Simulation summary

We ran LAK on r²SCAN geometries on an In atom (bonded to 5 O; 3.95 Å from the defect) at interstitial H (charge +1; as a hydroxyl; nearest metals In at 2.4 Å, In at 2.6 Å, Ga at 2.9 Å, In at 3.0 Å and Ga at 3.1 Å) in am-InGaZnO4 (remark: such values missed their lab check, which had only other elements; a learned potential made the glass) and found that its quadrupole coupling constant C_Q of ¹¹⁵In is -169 MHz.